Simulation summary

## clean Cu(111), surface Cu atom (bonded to 9 Cu, and to Ge of the adsorbate; level with the adsorbate-free surface's top heavy atom) beside reacted Ge2H6 (split into Ge2H5 (on Cu) and H (on Cu)), at a coverage of 1.14/nm²
PBEsol ΔSCF on r2SCAN+rVV10 geometries results
remark: its lab check passed, but had no case like this; other products may be lower
binding energy E_b of the copper 2p3/2 level with respect to the Fermi energy after calibration to one experimental line: 932.75 eV
Cu 2p3/2 core-level shift with respect to the substrate line: -0.06 eV